Computed values

r²SCAN run on MgZnSi₂P₄ [I4̄], In_Zn, 1/5 substitution finished: unit-cell parameter a = 5.552 angstrom, cell parameter along the c axis = 10.44 angstrom, ⟨d_NN⟩ (dopant site, 4-fold coordination) = 2.554 angstrom, per-atom volume change ΔV/V_0 = 0.982 %
r²SCAN run on CaY₂Ru, (110) surface slab, ≈10-Å-thick layer, indices in the ordered crystal's lattice basis finished: D(E) averaged from about 0.2 eV below to about 0.2 eV above E_F = 0.882 states/eV per atom
PBEsol+DMFT run on Sr₂PtNi₃Sb₄ [P4̄m2], V_Ni× (4-fold site), supercell of 30 atoms finished: maximum dynamically screened moment of a d shell in the paramagnetic state = 0.125 μ_B, largest instantaneous d-shell magnetic moment = 0.980 μ_B
rVV10 run on TiMo2TaSe8 [Pmm2], Bi substituting for Mo (site 2 of 2), 1 in 8 finished: substitutional energy = 2.50 eV
vdW-DF3-opt2 run on PdAuIn4 [P4/mmm], (101) surface, 11.1 Å film finished: D(E) averaged from about 0.2 eV below to about 0.2 eV above E_F = 0.464 states/eV per atom
HSE06 run on Ca3Mg4La [P4/mmm], (110) surface, 5.5 Å film (remark: doubtful) finished: D(E) averaged from about 0.2 eV below to about 0.2 eV above E_F = 0.655 states/eV per atom
r²SCAN run on GaAl7Sb8 [Cm], neutral O interstitial, 32-atom cell, from the pure elements finished: formation energy E_f = -1.42 eV
optPBE-vdW run on La2OSeF2 [R-3m], Bi substituting for Se, 16.7% Bi (remark: doubtful: the moment doesn't fit the electron count, so bands are partly filled on this k-mesh) finished: total magnetic moment per cell = 0.887 μ_B, maximum spin magnetic moment on a single atom = 0.281 μ_B
GGA-PBEsol run on SrSnO3 [Imma], Rh substituting for Sn, 25% Rh finished: computed widest gap in the density of states around E_F = 0.713 eV, computed energy of the lowest unoccupied state relative to the highest occupied state = 0.000 eV; vs experimental value: undoped SrSnO3 (Pnma): band gap = 4.0 eV (approximate value)
HSE06 run on WPt₄ [C2/m], Zn_Pt, 1/24 substitution (remark: doubtful: it includes the strain energy of another functional's geometry) finished: substitutional energy = -0.82 eV
r2SCAN+rVV10 run on ZrPt₂Se₅Te [Cm], free-standing 2D crystal, 3-layer slab (remark: doubtful) finished: electron affinity = 4.54 eV
HSE06 run on In₄GaTe₄Se [Imm2], (100) surface plane, 6.4 Å thick film finished: D(E) averaged from about 0.2 eV below to about 0.2 eV above E_F = 0.361 states/eV per atom
r2SCAN+SOC run on Zr₂TaSe₆, Ta_Zr× in a sheet, supercell of 36 atoms finished: electron work function = 5.10 eV
GGA-PBEsol run on MgPt2In, (100) film, about 8 Å thick ({110} on the underlying tetragonal axes), with Sn for the outermost In finished: electron work function = 4.27 eV
r2SCAN+SOC run on CaLaZn [I4mm], (100) surface plane, 5.4 Å thick film finished: electron work function = 3.23 eV
MACE-MPA-0 (machine-learned potential) run on Ni2PTe2 [P63/mmc], sheet, 1 layer (remark: doubtful: it includes the strain energy of another functional's geometry) finished: formation energy = -0.26 eV atom⁻¹